DFT results

With HSE06, we obtain for the (010) In₅AlAs₃Sb₃ surface (space group Amm2, orthorhombic) (film 8.6 angstroms in thickness) a theoretical band gap of 0.00 eV.